Relaxed structures from a DFT study of interstitial C in Si (Fd-3m)

They can include metastable forms and reference structures, such as a clean host or a free molecule. Learned potentials proposed many of the starting structures, and made any amorphous part.

A periodic cell (CSi216), relaxed in HSE06:
217
Lattice="16.3327 0 0 0 0 16.3327 0 -16.3327 0" pbc="T T T"
Si 0.681 -15.643 0.675
Si 6.145 -15.643 0.685
Si 11.557 -15.647 0.675
Si 3.412 -12.91 0.685
Si 8.849 -12.929 0.68
Si 14.286 -12.918 0.675
Si 0.681 -10.208 0.679
Si 6.126 -10.206 0.68
Si 11.568 -10.21 0.68
Si 3.408 -7.498 0.675
Si 8.845 -7.487 0.68
Si 14.282 -7.506 0.685
Si 0.68 -4.773 0.675
Si 6.137 -4.769 0.675
Si 11.549 -4.773 0.685
Si 3.412 -2.041 0.675
Si 8.847 -2.042 0.679
Si 14.282 -2.042 0.675
Si 4.781 -14.275 2.032
Si 10.207 -14.289 2.047
Si 15.651 -14.277 2.027
Si 7.488 -11.567 2.04
Si 12.928 -11.568 2.047
Si 2.049 -11.545 2.037
Si 15.645 -8.87 2.037
Si 4.766 -8.848 2.047
Si 10.206 -8.849 2.04
Si 2.043 -6.139 2.027
Si 7.487 -6.127 2.047
Si 12.914 -6.141 2.032
Si 4.778 -3.404 2.027
Si 10.185 -3.41 2.037
Si 15.644 -3.411 2.024
Si 2.05 -0.673 2.024
Si 7.51 -0.673 2.037
Si 12.916 -0.679 2.027
Si 3.415 -15.64 3.376
Si 8.857 -15.649 3.416
Si 14.277 -15.638 3.372
Si 0.677 -12.899 3.372
Si 6.132 -12.923 3.41
Si 11.57 -12.931 3.408
Si 3.406 -10.199 3.416
Si 8.847 -10.208 3.404
Si 14.289 -10.217 3.416
Si 0.684 -7.516 3.372
Si 6.124 -7.485 3.407
Si 11.562 -7.493 3.41
Si 3.417 -4.778 3.372
Si 8.838 -4.766 3.416
Si 14.279 -4.776 3.376
Si 0.681 -2.042 3.365
Si 6.155 -2.045 3.373
Si 11.539 -2.038 3.372
Si 2.059 -14.241 4.702
Si 15.635 -6.175 4.703
Si 2.049 -3.41 4.704
Si 12.881 -3.42 4.702
Si 4.813 -0.664 4.703
Si 15.645 -0.674 4.703
Si 7.493 -14.286 4.772
Si 12.934 -14.294 4.766
Si 4.769 -11.562 4.772
Si 10.208 -11.569 4.766
Si 15.654 -11.578 4.775
Si 12.925 -8.853 4.772
Si 2.04 -8.838 4.775
Si 7.486 -8.847 4.766
Si 4.761 -6.121 4.766
Si 10.202 -6.13 4.772
Si 7.477 -3.401 4.775
Si 10.217 -0.682 4.775
Si 0.667 -15.586 6.006
Si 0.694 -4.83 6.007
Si 3.468 -2.055 6.007
Si 14.226 -2.028 6.007
Si 6.128 -15.65 6.125
Si 11.593 -15.662 6.14
Si 14.301 -12.954 6.14
Si 3.405 -12.927 6.124
Si 8.857 -12.93 6.134
Si 0.681 -10.208 6.128
Si 6.125 -10.198 6.134
Si 11.569 -10.218 6.134
Si 3.393 -7.462 6.14
Si 8.837 -7.486 6.134
Si 14.289 -7.489 6.124
Si 6.101 -4.753 6.14
Si 11.566 -4.766 6.124
Si 8.847 -2.042 6.129
Si 15.543 -3.512 7.236
Si 2.151 -0.569 7.235
Si 4.752 -14.303 7.491
Si 10.223 -14.299 7.491
Si 15.673 -14.329 7.494
Si 2.043 -11.569 7.487
Si 7.487 -11.568 7.488
Si 12.937 -11.584 7.491
Si 4.757 -8.832 7.491
Si 10.207 -8.847 7.488
Si 15.651 -8.847 7.487
Si 2.021 -6.087 7.493
Si 7.471 -6.117 7.491
Si 12.942 -6.113 7.491
Si 4.726 -3.382 7.494
Si 10.208 -3.404 7.487
Si 7.486 -0.68 7.487
Si 12.968 -0.701 7.494
Si 0.681 -2.041 8.198
Si 3.379 -15.675 8.846
Si 8.851 -15.653 8.848
Si 0.685 -12.939 8.844
Si 6.122 -12.933 8.843
Si 3.402 -10.204 8.848
Si 14.292 -10.212 8.848
Si 0.677 -7.477 8.844
Si 11.573 -7.482 8.843
Si 8.843 -4.763 8.848
Si 14.315 -4.74 8.846
Si 6.116 -2.037 8.844
Si 11.578 -2.046 8.844
Si 14.445 -15.806 8.886
Si 11.617 -12.978 8.86
Si 8.847 -10.208 8.852
Si 6.077 -7.438 8.86
Si 3.249 -4.61 8.886
C 0.681 -2.042 9.926
Si 13.016 -14.377 10.2
Si 2.028 -14.305 10.213
Si 7.486 -14.292 10.206
Si 4.763 -11.569 10.206
Si 10.228 -11.589 10.201
Si 15.654 -11.577 10.205
Si 2.04 -8.839 10.205
Si 7.466 -8.827 10.202
Si 12.931 -8.847 10.206
Si 10.208 -6.124 10.206
Si 15.667 -6.111 10.212
Si 4.678 -6.039 10.2
Si 7.478 -3.4 10.205
Si 12.944 -3.388 10.212
Si 4.749 -0.695 10.212
Si 10.216 -0.683 10.205
Si 1.905 -3.267 10.449
Si 15.789 -0.816 10.449
Si 6.116 -15.652 11.56
Si 11.583 -15.662 11.569
Si 3.403 -12.939 11.561
Si 8.85 -12.93 11.564
Si 14.302 -12.944 11.569
Si 0.681 -10.208 11.562
Si 6.125 -10.205 11.564
Si 11.569 -10.211 11.564
Si 3.393 -7.472 11.569
Si 8.844 -7.486 11.564
Si 14.291 -7.477 11.561
Si 6.111 -4.753 11.569
Si 11.578 -4.764 11.561
Si 8.847 -2.042 11.562
Si 0.695 -15.598 11.66
Si 0.667 -4.818 11.66
Si 14.237 -2.055 11.66
Si 3.457 -2.028 11.66
Si 4.765 -14.29 12.932
Si 10.216 -14.29 12.917
Si 2.043 -11.57 12.922
Si 7.49 -11.565 12.923
Si 12.929 -11.577 12.917
Si 10.204 -8.851 12.923
Si 4.765 -8.839 12.917
Si 15.651 -8.845 12.921
Si 7.478 -6.126 12.917
Si 12.93 -6.125 12.932
Si 10.209 -3.403 12.921
Si 7.484 -0.68 12.921
Si 15.65 -14.254 12.983
Si 2.044 -6.162 12.983
Si 4.801 -3.405 12.983
Si 15.629 -3.425 12.98
Si 2.065 -0.658 12.98
Si 12.894 -0.678 12.983
Si 8.85 -15.65 14.277
Si 3.42 -15.635 14.326
Si 14.285 -15.646 14.309
Si 0.688 -12.904 14.316
Si 6.13 -12.925 14.284
Si 11.568 -12.929 14.285
Si 3.405 -10.205 14.277
Si 8.847 -10.208 14.291
Si 14.289 -10.211 14.277
Si 0.674 -7.512 14.316
Si 6.126 -7.487 14.285
Si 11.564 -7.491 14.284
Si 3.409 -4.77 14.308
Si 8.845 -4.766 14.277
Si 14.274 -4.78 14.326
Si 0.681 -2.042 14.303
Si 6.151 -2.035 14.316
Si 11.543 -2.049 14.316
Si 7.495 -14.286 15.642
Si 4.769 -11.561 15.642
Si 12.926 -8.855 15.642
Si 10.2 -6.129 15.642
Si 2.05 -14.272 15.668
Si 12.923 -14.284 15.657
Si 10.209 -11.57 15.65
Si 15.65 -11.553 15.655
Si 2.044 -8.863 15.656
Si 7.485 -8.846 15.65
Si 4.771 -6.132 15.657
Si 15.644 -6.144 15.668
Si 2.043 -3.404 15.657
Si 7.502 -3.405 15.655
Si 12.911 -3.411 15.668
Si 4.784 -0.673 15.668
Si 10.192 -0.678 15.655
Si 15.651 -0.679 15.657

A periodic cell (CSi216), relaxed in HSE06:
217
Lattice="16.3327 0 0 0 0 16.3327 0 -16.3327 0" pbc="T T T"
Si 0.672 -15.66 0.697
Si 6.138 -15.653 0.695
Si 11.545 -15.659 0.685
Si 3.41 -12.921 0.697
Si 8.87 -12.922 0.685
Si 14.277 -12.928 0.695
Si 0.679 -10.193 0.695
Si 6.141 -10.191 0.689
Si 11.568 -10.205 0.674
Si 3.409 -7.462 0.685
Si 8.848 -7.483 0.681
Si 14.289 -7.484 0.674
Si 0.673 -4.787 0.685
Si 6.126 -4.764 0.675
Si 11.566 -4.765 0.681
Si 3.403 -2.055 0.695
Si 14.274 -2.058 0.689
Si 8.847 -2.043 0.675
Si 4.772 -14.29 2.046
Si 10.207 -14.291 2.043
Si 15.642 -14.291 2.046
Si 2.041 -11.559 2.046
Si 7.505 -11.559 2.037
Si 12.917 -11.563 2.047
Si 4.773 -8.826 2.037
Si 10.21 -8.846 2.041
Si 15.646 -8.834 2.046
Si 2.041 -6.124 2.043
Si 7.486 -6.122 2.041
Si 12.929 -6.126 2.041
Si 4.768 -3.414 2.047
Si 10.205 -3.403 2.041
Si 15.642 -3.422 2.037
Si 2.041 -0.689 2.046
Si 7.497 -0.685 2.047
Si 12.909 -0.69 2.037
Si 3.404 -15.653 3.397
Si 8.862 -15.654 3.399
Si 14.271 -15.66 3.386
Si 0.678 -12.928 3.397
Si 6.144 -12.921 3.386
Si 11.553 -12.927 3.399
Si 3.41 -10.188 3.386
Si 8.855 -10.203 3.412
Si 14.283 -10.2 3.397
Si 0.678 -7.469 3.399
Si 6.129 -7.477 3.412
Si 11.569 -7.486 3.404
Si 3.404 -4.779 3.399
Si 8.845 -4.762 3.404
Si 14.286 -4.772 3.412
Si 0.672 -2.061 3.386
Si 6.132 -2.048 3.397
Si 11.56 -2.046 3.412
Si 7.511 -14.283 4.738
Si 12.903 -14.298 4.738
Si 4.78 -11.551 4.727
Si 15.645 -11.562 4.746
Si 2.048 -8.82 4.738
Si 2.034 -3.428 4.738
Si 4.77 -0.686 4.746
Si 15.635 -0.697 4.727
Si 2.041 -14.29 4.752
Si 10.21 -11.566 4.777
Si 7.49 -8.841 4.77
Si 12.929 -8.845 4.769
Si 4.765 -6.122 4.777
Si 10.207 -6.124 4.763
Si 15.649 -6.127 4.777
Si 7.486 -3.403 4.769
Si 12.925 -3.407 4.77
Si 10.205 -0.682 4.777
Si 0.657 -15.675 6.074
Si 6.161 -15.654 6.071
Si 11.57 -15.652 6.133
Si 3.425 -12.906 6.074
Si 8.845 -12.929 6.133
Si 14.254 -12.927 6.071
Si 0.678 -10.171 6.071
Si 6.125 -10.207 6.122
Si 11.576 -10.206 6.137
Si 3.403 -7.487 6.133
Si 8.851 -7.481 6.131
Si 14.289 -7.493 6.137
Si 0.679 -4.762 6.133
Si 6.125 -4.755 6.137
Si 11.564 -4.767 6.131
Si 3.404 -2.078 6.071
Si 8.838 -2.042 6.137
Si 14.29 -2.042 6.122
Si 4.817 -14.277 7.394
Si 15.597 -14.305 7.394
Si 2.055 -11.514 7.394
Si 2.027 -0.734 7.394
Si 10.207 -14.291 7.492
Si 7.476 -11.568 7.494
Si 12.944 -11.579 7.485
Si 4.764 -8.855 7.494
Si 15.662 -8.86 7.485
Si 10.21 -8.846 7.49
Si 2.041 -6.124 7.492
Si 7.486 -6.121 7.49
Si 12.929 -6.127 7.49
Si 4.753 -3.388 7.485
Si 10.204 -3.402 7.49
Si 15.651 -3.393 7.494
Si 7.471 -0.67 7.485
Si 12.938 -0.68 7.494
Si 3.266 -15.516 8.605
Si 0.816 -13.065 8.605
Si 8.838 -15.649 8.849
Si 14.304 -15.637 8.842
Si 6.11 -12.944 8.842
Si 11.577 -12.932 8.849
Si 3.388 -10.221 8.842
Si 8.846 -10.208 8.848
Si 0.682 -7.493 8.849
Si 6.124 -7.486 8.848
Si 3.4 -4.755 8.849
Si 14.291 -4.763 8.848
Si 0.694 -2.027 8.842
Si 11.569 -2.041 8.848
Si 14.376 -10.293 8.854
Si 11.588 -7.505 8.853
Si 8.826 -4.743 8.853
Si 6.038 -1.955 8.854
C 2.041 -14.29 9.127
Si 7.477 -14.286 10.21
Si 12.938 -14.295 10.21
Si 15.805 -11.722 10.167
Si 4.739 -11.592 10.208
Si 10.212 -11.569 10.206
Si 2.045 -8.855 10.21
Si 12.978 -8.894 10.194
Si 7.482 -8.85 10.211
Si 4.762 -6.12 10.206
Si 10.207 -6.124 10.202
Si 15.653 -6.128 10.206
Si 2.037 -3.393 10.21
Si 7.437 -3.354 10.194
Si 12.933 -3.399 10.211
Si 10.203 -0.679 10.206
Si 15.675 -0.656 10.208
Si 4.609 -0.526 10.168
Si 2.041 -14.291 10.855
Si 11.569 -15.652 11.567
Si 6.087 -15.631 11.56
Si 14.328 -12.95 11.56
Si 8.846 -12.929 11.567
Si 0.701 -10.245 11.56
Si 6.112 -10.219 11.563
Si 11.584 -10.215 11.563
Si 3.403 -7.485 11.567
Si 8.847 -7.484 11.566
Si 14.298 -7.5 11.563
Si 0.679 -4.763 11.567
Si 11.568 -4.764 11.566
Si 6.117 -4.748 11.563
Si 3.382 -2.003 11.56
Si 8.831 -2.034 11.563
Si 14.302 -2.029 11.563
Si 0.57 -15.761 11.819
Si 3.512 -12.82 11.818
Si 10.207 -14.291 12.926
Si 7.488 -11.567 12.93
Si 12.953 -11.579 12.914
Si 15.662 -8.87 12.914
Si 4.765 -8.843 12.93
Si 10.218 -8.846 12.92
Si 2.041 -6.124 12.926
Si 7.486 -6.114 12.92
Si 12.929 -6.134 12.92
Si 4.753 -3.378 12.914
Si 10.197 -3.402 12.92
Si 15.65 -3.405 12.93
Si 7.462 -0.67 12.914
Si 12.927 -0.682 12.93
Si 4.829 -14.304 13.047
Si 15.586 -14.277 13.047
Si 2.027 -11.503 13.047
Si 2.055 -0.746 13.047
Si 8.837 -15.65 14.279
Si 11.578 -12.931 14.279
Si 8.853 -10.202 14.282
Si 14.294 -10.211 14.288
Si 0.682 -7.495 14.279
Si 6.13 -7.479 14.282
Si 11.569 -7.486 14.288
Si 3.4 -4.754 14.279
Si 8.846 -4.763 14.288
Si 14.285 -4.77 14.282
Si 6.121 -2.038 14.288
Si 11.562 -2.046 14.282
Si 3.409 -15.659 14.351
Si 14.241 -15.669 14.351
Si 0.673 -12.922 14.351
Si 6.174 -12.913 14.351
Si 3.419 -10.158 14.352
Si 0.663 -2.091 14.351
Si 10.217 -11.566 15.638
Si 7.493 -8.839 15.644
Si 12.93 -8.847 15.647
Si 4.766 -6.115 15.638
Si 15.649 -6.134 15.638
Si 7.485 -3.401 15.647
Si 12.922 -3.409 15.644
Si 10.198 -0.683 15.638
Si 2.041 -14.291 15.689
Si 7.516 -14.294 15.682
Si 12.899 -14.287 15.682
Si 4.776 -11.556 15.678
Si 15.638 -11.554 15.682
Si 2.038 -8.816 15.682
Si 10.207 -6.124 15.65
Si 2.044 -3.433 15.682
Si 4.777 -0.694 15.682
Si 15.639 -0.693 15.678
